When the reaction CH₃CH₂OH* → CH₃CHOH* + H* on Rh(111) precovered with 1.3 hfac per nm² (1.57 nm² cell, hfac: hexafluoroacetylacetonate) is calculated with r2SCAN+rVV10//rev-vdW-DF2 (remark: the same calculation in rev-vdW-DF2 missed its lab check on clean surfaces' barriers; the slab's lower magnetic state isn't used; the clean surface's cell may differ in width), the energy of the transition state less that on the clean surface, both relative to the gas is -0.39 eV.